DFT results

At the optB88-vdW//rev-vdW-DF2 level, SiCH2CHCH2(ads) on IrSi(011) (b < a < c setting) with outermost Si layer (remark: the same calculation in rev-vdW-DF2 missed its lab check) shows a reaction energy to form it from the gases CH4, SiH4 and H2 of 1.24 eV. At the r2SCAN+rVV10 level, the etch step (*O)3Si(CH3) + HF(g) + H2O(g) → (*O)3SiF + CH4(g) + H2O(g) (HF replacing CH3, with H2O as the proton's relay) on amorphous SiO2 with 4.1 Si-CH3 per nm² (Si site with initial d(Si–O) = 1.62, 1.64, 1.67 Å and d(Si–C) = 1.85 Å, 1.45 nm² supercell) (remark: one patch of a glass that a learned potential made; one site of one small amorphous model) shows a lower bound on the barrier's imaginary frequency along the reaction coordinate at the transition state of 825 cm⁻¹.